{"formula": "Sn-doped (11-23)[1-100] symmetric tilt grain boundary in hcp Ru", "case": "taking the place of ruthenium atoms, 1.21 solute atoms per square nanometre", "xc": "r2SCAN", "shortest Sn-Ru contact [Å]": 2.71, "net Bader charge of the Sn solute atom [e]": 0.60, "normal expansion relative to the clean grain boundary [Å]": 0.04}